Calculated properties

formula & space group & system & functional & result \\
\hline
tetragonal AlLaLi$_2$O$_4$ & I$\bar{4}$2m, No. 121 & - & PBEsol, at the ground state's structure & estimated depth of the Ce³⁺ 5d level below the conduction band edge 0.69 eV \\
monoclinic ordered Ga$_{0.5}$Al$_{1.5}$O$_3$ & P2$_1$/c, No. 14 & interstitial Au & r2SCAN, against HSE06's band edges & donor ionization energy 1.27 eV; deepest defect level measured from the nearest band edge 1.27 eV; acceptor ionization energy 4.49 eV \\